Computed values

DFT (LDA) run on KGaPH (space group P3m1) finished: lowest q = 0 optical phonon frequency ν_opt (minus sign if imaginary) = 115.9 cm-1, ⟨ε_∞⟩ = 6.796, directionally averaged long-wavelength refractive index = 2.607, birefringence n_∥ − n_⊥ relative to the optic axis = -0.553
r²SCAN+D3(BJ) run on zirconium ditelluride (space group R3̄m, No. 166), +0.5% biaxial strain in the (0001) plane finished: DOS within ~0.2 eV of E_F = 0.199 states/eV per atom, average band velocity magnitude at E_F = 4.114 10⁵ m/s, strain energy = 0.395 meV per atom, mean in-plane stress (negative in compression) = 0.439 GPa
DFT-r2SCAN run on MgAg₂Cu (space group I4/mmm, No. 139), +1.2% biaxial strain in the (110) plane finished: DOS within ~0.2 eV of E_F = 0.284 states/eV per atom, average band velocity magnitude at E_F = 12.73 10⁵ m/s, strain energy = 1.983 meV per atom, mean in-plane stress (negative in compression) = 1.676 GPa
PET-OMAD-S (machine-learned potential) run on pyrite-type cadmium peroxide finished: volume = 12.5 Å³/atom
DFT-r2SCAN run on Cs₂TeCl₂Br₄ (space group I4/mmm, No. 139) finished: average electron effective mass = 0.52 mₑ
HISS run on TaGe (space group I4₁md, No. 109) finished: computed band-gap energy = 0.00 eV
PBEsol+D3(BJ) run on Mg₅Se₂Te₃ (space group R3m, No. 160) finished: average electron effective mass = 0.19 mₑ
DFT-HSE06 run on CsKAu₂Se₂ (space group Amm2, No. 38) finished: maximum zone-centre phonon frequency ω_max of the modelled cell = 230.9 cm-1
DFT-r2SCAN run on gold diantimonide (space group Pnnm, No. 58) finished: unit-cell parameter a = 5.464 angstrom, b = 6.765 angstrom, cell parameter along the c axis = 4.308 angstrom, ρ_calc = 9.187 g cm⁻³, ⟨d_NN⟩ = 2.780 angstrom, average distance from Au to its 6 nearest neighbors = 2.792 angstrom; vs measured: AuSb2 (aurostibnite, Pa-3): density 9.9 g/cm³
DFT-r2SCAN run on dhcp copper finished: ρ_calc = 9.226 g cm⁻³, ⟨d_NN⟩ = 2.523 angstrom, unit-cell parameter a = 2.523 angstrom, cell parameter along the c axis = 8.297 angstrom, shortest Cu–X distance (X any atom) = 2.523 angstrom; vs measured: Cu (Fm-3m): density 8.93 g/cm³ (wire)
SevenNet-0 (machine-learned potential) run on SrPtGe₂Si (space group I4mm, No. 107) finished: elastic modulus C44 = 18.51 GPa, Poisson's ratio (Hill) = 0.409, polycrystalline longitudinal elastic wave velocity v_l = 3.858 km s⁻¹, transverse elastic wave velocity in the polycrystal = 1.512 km s⁻¹, Debye temperature from elastic constants = 186.9 K
DFT-r2SCAN run on Mg₅SSe₄ (space group Immm, No. 71), +1.2% uniaxial strain along [010] finished: volume = 19.9 Å³/atom